Q: What does DFT-r2SCAN give for ScTaAl2 [Pmmm]?
A: The mean interband ε2 from 800 to 2500 nm is 33.